Computed values

Ag2PS3 (space group P212121) | hybrid DFT (HSE06) | heat of formation: -0.28 eV per atom
tetragonal AgHg2AlTe4 (space group I-4, No. 82) | r2SCAN+rVV10 | heat of formation: -0.27 eV per atom
montebrasite (LiAl(PO4)(OH)) | DFT (r2SCAN) | heat of formation: -2.56 eV per atom
tetragonal MnCo2Al4 (space group I4/mmm, No. 139) | DFT (r2SCAN) | heat of formation: -0.41 eV per atom
triclinic Li3BP2O8 (space group P-1, No. 2) | DFT (r2SCAN) | heat of formation: -2.53 eV per atom
YInS3 (space group Pnma) | r2SCANh | heat of formation: -1.57 eV per atom
Tb2NiGa4Ge2 (space group I4/mmm) | DFT (r2SCAN) | heat of formation: -0.63 eV per atom
monoclinic BeAl2SiN4 (space group Pc, No. 7) | DFT (r2SCAN) | heat of formation: -1.50 eV per atom
triclinic MgNb4O10 (space group P1, No. 1) | DFT (r2SCAN) | heat of formation: -2.85 eV per atom
Zn2Fe2OTe3 (space group P-4m2) | DFT (r2SCAN) | heat of formation: -0.35 eV per atom
rhombohedral Li2La2Co15 (space group R-3m, No. 166) | DFT (r2SCAN) | heat of formation: 0.03 eV per atom
orthorhombic ZnInAlO4 (space group Cmcm, No. 63) | DFT (r2SCAN) | heat of formation: -2.25 eV per atom